At the AM05 level, LiLuSTe (space group P3m1) shows a hole effective mass mh* harmonically averaged over directions of 0.330 m₀.
According to DFT (PBEsol), Sr6Al3GaAs8 (space group P1) has a hole effective mass mh* harmonically averaged over directions of 0.248 m₀ and an energy relative to the composition-weighted average of Sr3Ga2As4 and Sr3Al2As4 in their C2/c forms of 0.217 meV per atom.
According to GFN1-xTB (tight binding), HfSi6C7 (space group Imm2) (remark: doubtful) has a hole effective mass mh* harmonically averaged over directions of 4.213 m₀.
At the vdW-DF3-opt1 level, Al2AsSb (space group P3m1) shows a hole effective mass mh* harmonically averaged over directions of 0.235 m₀.
At the rev-vdW-DF2 level, HgS (space group Pnma) shows a hole effective mass mh* harmonically averaged over directions of 0.751 m₀, a Voigt–Reuss–Hill shear modulus of 10.72 GPa, a Young's modulus E in the Hill approximation of 27.82 GPa and a ν (Hill average) of 0.297.
At the DFT (r2SCAN) level, Pb3TeSeBr2 (space group P-1) shows a hole effective mass mh* harmonically averaged over directions of 0.397 m₀ and an energy relative to the composition-weighted average of Pb3Te2Br2 and Pb3Se2Br2 in their C2/m forms of 9.164 meV per atom.
According to DFT (PBEsol), FrKScAgCl6 (space group F-43m) has a hole effective mass mh* harmonically averaged over directions of 0.832 m₀ and a highest Gamma-point phonon wavenumber of the calculated cell of 300.8 1/cm.
According to DFT (r2SCAN), Li2MgZrSe4 (space group P2/m) has a hole effective mass mh* harmonically averaged over directions of 0.474 m₀, a Voigt–Reuss–Hill shear modulus of 30.70 GPa, a Young's modulus E in the Hill approximation of 76.02 GPa, a ν (Hill average) of 0.238, a vL (polycrystal) of 4.474 km/s and a polycrystalline transverse sound velocity of 2.623 km/s.
At the PBEsol+D3(BJ) level, K2SiH6 (space group P-3m1) shows a hole effective mass mh* harmonically averaged over directions of 0.914 m₀.
At the mBEEF level, Rb2AuCl (space group R-3m) shows a hole effective mass mh* harmonically averaged over directions of 3.012 m₀.
At the DFT (PBEsol) level, CsInBr2 (space group C2/c) shows a hole effective mass mh* harmonically averaged over directions of 0.681 m₀.
According to AM05, Sc4Te3Se3 (space group C2) has a hole effective mass mh* harmonically averaged over directions of 0.249 m₀.